Calculated properties

When BiClFeO3Tl (P4/nmm, no. 129) is calculated with r2SCAN+U, the density is 7.43 g/cm³ and the energy above competing phases is 88 meV/atom.
When B4MnTi (P6/mmm, no. 191) is calculated with r2SCAN meta-GGA, the density is 4.84 g/cm³, the cohesive energy is 6.10 eV/atom and the states at Fermi level is 0.307 per eV per atom.
When Li3Mo4O8 (C2, no. 5) is calculated with r2SCAN+U (remark: the magnetic order is undecided), the largest atomic moment is 1.72 μB and the magnetisation is 0.00 T.
When B2PrRh2 (Fddd, no. 70) is calculated with DFT (PBE), the volume is 15.0 Å³/atom.
When rock salt PbSe (Fm-3m, no. 225) is calculated with HSE06 hybrid DFT, the computed least direct gap is 0.72 eV. As measured, PbSe (Fm-3m) has a smallest direct gap of 0.29 eV (rocksalt, 300 K).
When GePtTe (P21, no. 4) (spin-restricted) is calculated with r2SCAN+rVV10, the energy of formation is -0.48 eV/atom.
We ran r2SCAN meta-GGA on As2HfRhY (R3m, no. 160) and found that its energy of formation is -1.25 eV/atom.
We ran r2SCAN meta-GGA on B3HK (I4/mmm, no. 139) and found that its bulk modulus is 44 GPa.